Crystal, Space group, Case, Method, off-centre displacement of the Sr atom at charge +1 [Å]
cubic O3Y2, Ia-3, "Sr replacing Y, site 8a, first coordination shell 6 × O, average site–O distance 2.28 Å", HSE, 0.05